Simulation summary

Compound	Symmetry	System	Theory	Remark	Result
triclinic SbGaTe3	#2	neutral Te vacancy (V_{Te}) (site 1 of 3), 30-atom cell	HSE06+D3(BJ)	-	calculated widest DOS gap near the Fermi level EF 0.793 eV; calculated HOMO-LUMO gap 0.793 eV
tetragonal Fr5AuBr4 (100) surface	#139	7.8 Å film	HISS	-	calculated electronic band gap 2.5 eV
orthorhombic CaMn4Al8	#71	neutral Al vacancy (V_{Al}) (14-fold site), 26-atom cell, from the pure elements	PBEsol	doubtful: it relaxed to a cell whose proportions differ from the given one's by over 8%	E_f 2.6 eV
orthorhombic SrCu2Al3	#63	neutral Sr vacancy (V_{Sr}), 24-atom cell, from the pure elements	r2SCAN	-	E_f 2.3 eV
cubic ScMnRh2	#225	Au-for-Rh substitution (Au_{Rh}), 1 in 16	r2SCAN	-	DOS within ~0.4 eV of EF 0.370 states/eV per atom; DOS spin polarization near EF 20.08 %; largest atomic spin magnetic moment 4.093 μB
tetragonal RuPtNi2	#123	Pd-for-Pt substitution (Pd_{Pt}), 1 in 8	r2SCAN	-	DOS within ~0.4 eV of EF 1.155 states/eV per atom
tetragonal Cu2InMnSe4	#121	Co-for-Mn substitution (Co_{Mn}), 1 in 4	MACE-MPA-0 (machine-learned potential)	-	substitution energy 1.0 eV
YCu3Al2	Cmcm	La substituting for Y, 1 in 4	r2SCAN	-	substitution energy -0.1 eV